According to GW (G₀W₀@PBE), NaNbO3 [No. 160] (under uniaxial strain of +1.6% in the [0001] direction) has a theoretical band gap of 4.1 eV. In the lab, unstrained NaNbO3 (Pbcm) shows a band gap of 3.4 eV (photoconductivity).
According to MACE-MPA-0 (machine-learned potential), Cu3Au-type Pd3Mn has a bulk modulus K of 141 GPa.
According to DFT (PBEsol), L12 NiAu3 [No. 221] has a Voigt–Reuss–Hill shear modulus of 31.53 GPa, a VRH-averaged elastic modulus E of 89.47 GPa, a second-order elastic constant C11 of 208.0 GPa, a second-order elastic constant C12 of 172.1 GPa, a second-order elastic constant C44 of 46.02 GPa and a νH of 0.419.
At the DFT (PBEsol) level, GaBP2 [P3m1] (+2% biaxial strain in the (0001) plane, other dimensions held) shows a mean nearest-neighbour (NN) spacing of 2.095 angstrom, a shortest center-to-vertex distance in the P coordination polyhedron of 1.983 angstrom and a maximum distance from P to its first-shell neighbors of 2.350 angstrom.
According to DFT (PBEsol), ZrTi3Nb2N6 [P4/mmm] has a volume of 10 Å3/atom.
At the DFT (PBEsol) level, a nanosheet of ordered ZrS1.5Se0.5 shows a hole effective mass (harmonic mean over directions) of 0.209 m_e.
According to hybrid DFT (HSE06), Cs2MnTe2 [No. 72] (under uniaxial strain of -4.5% in the [010] direction) has a largest local magnetic moment (spin contribution) of 4.485 μ_B.
At the PET-OMAD-S (machine-learned potential) level, hcp Mg (+2% biaxial strain parallel to (0001)) (remark: without LO-TO splitting) shows a top zone-centre optical mode of 250 cm-1. As measured, unstrained Mg (hcp, P63/mmc) has a highest zone-centre phonon of 7.23 THz, or 241 cm⁻¹ (290 K, Γ3+ mode, from force-constant fit to measured phonon data).